PET-MAD-S 1.6 (machine-learned potential) gives Zr₂Sn [I4/mmm] (remark: without LO-TO splitting) a top optical phonon of 183 cm⁻¹.
PBEsol predicts that SrMg2PtGe [I4mm] has an energy of formation of -0.63 eV per atom.
GW (G0W0 from r2SCAN) predicts that a neutral S vacancy in MgZnS2 [P-4m2] (under +1.5% of biaxial strain in the (001) plane, 32-atom cell) has a computed widest gap near the Fermi level of 3.478 eV and a computed gap between filled and empty levels of 3.478 eV.
HSE06 predicts that the (100) surface of FePtNi [C2] (8.5 Å film) has a work function of 4.70 eV.